Computed values

- CaNbO4 (calcium niobium oxide) (P-1), (110) facet, d_slab = 7.5 Å: HSE E_vac − E_VBM 6.95 eV
- Mo3Co3Al2 (R32): HSE12s calculated energy gap 0.00 eV
- intermetallic TaCo5 (Cmmm): EAM (force field) minimum optical phonon frequency ω_min at the Γ point (imaginary modes negative) 135.3 1/cm
- intermetallic PdNi4Cu4(001) surface (I4/mmm), d_slab = 3.5 Å: r²SCAN+rVV10 (remark: doubtful: it includes the strain energy of another functional's geometry) specific surface energy 2.25 J m-2
- Hf3Pb (Pm-3m): HSE mean density of states in a window of roughly ±0.4 eV centred on EF 0.713 states/eV per atom, Voigt–Reuss–Hill shear modulus 57.18 GPa, isotropic Young's modulus in the Voigt–Reuss–Hill (VRH) scheme 146.1 GPa, second-order elastic constant C11 151.7 GPa, second-order elastic constant C12 88.09 GPa, second-order elastic constant C44 84.68 GPa
- ordered Hg0.25Zn0.75S0.25Se0.75 (Cm): HSE average volume per atom 23.7 A^3/atom
- AgBrCl (Cm), sheet, 3 monolayers: HISS calculated energy gap 0.00 eV
- Y2Sb (yttrium antimonide) (I4/mmm), (100) facet, d_slab = 6.6 Å: HISS+SOC calculated energy gap 0.00 eV